Compound & Space group & Method & Result \\
\hline
LaCrFeP2 & I-4m2 & r²SCAN & mean Bader atomic volume of lanthanum 21.4 Å3; mean Bader atomic volume of chromium 10.7 Å3; mean Bader atomic volume of iron 11.9 Å3; mean Bader atomic volume of phosphorus 20.3 Å3 \\
CoGa$_4$Al & I4/mcm & r²SCAN & mean Bader atomic volume of cobalt 16.8 Å3; mean Bader atomic volume of gallium 16.9 Å3; mean Bader atomic volume of aluminum 7.8 Å3 \\
V$_4$AuC$_2$S & P-6m2 & r²SCAN & mean Bader atomic volume of vanadium 8.6 Å3; mean Bader atomic volume of gold 21.7 Å3; mean Bader atomic volume of carbon 11.0 Å3; mean Bader atomic volume of sulfur 16.3 Å3 \\
La$_4$Pt$_2$Au & I4$_1$/amd & r²SCAN & mean Bader atomic volume of lanthanum 26.0 Å3; mean Bader atomic volume of platinum 35.2 Å3; mean Bader atomic volume of gold 41.1 Å3 \\